DFT results

DFT-LDA gives HfSnS2Se2 (Pm) a formation energy of -0.97 eV per atom. DFT-LDA gives tetragonal ordered Hf₀.₂Zr₀.₈O₂ (I4/m) (remark: doubtful: it includes the strain energy of another functional's geometry) a formation energy of -3.85 eV per atom. PET-OMAD-S (machine-learned potential) gives LaRu2P2 (I4/mmm) a formation energy of -1.08 eV per atom. GGA-PBE gives orthorhombic TiCr₂Si₆ (C222) a formation energy of -0.37 eV per atom. RPBE predicts that CoNiGe2 (Pmn21) (remark: doubtful: it includes the strain energy of another functional's geometry) has a formation energy of -0.23 eV per atom. PBE+D4 gives L12 AuAg3 (Pm-3m) (remark: doubtful: it includes the strain energy of another functional's geometry) a formation energy of -0.05 eV per atom. revPBE predicts that B2Te5 (I4/m) (remark: doubtful: it includes the strain energy of another functional's geometry) has a formation energy of 0.18 eV per atom. GGA-PBEsol gives trigonal Ba₂SrTi₃O₉ (P3m1) a formation energy of -3.23 eV per atom. PW91 predicts that rhombohedral ScAlIn₂O₆ (R3) has a formation energy of -2.44 eV per atom. PET-OMat-S (machine-learned potential) predicts that Hf2TaS2Se4 (Cm) (remark: doubtful: it includes the strain energy of another functional's geometry) has a formation energy of -1.19 eV per atom. r²SCAN predicts that rhombohedral TiTa₃NbC₅ (R3m) (remark: doubtful: it includes the strain energy of another functional's geometry) has a formation energy of -0.80 eV per atom. r²SCAN gives monoclinic InGaS₃ (C2/m) a formation energy of -0.77 eV per atom.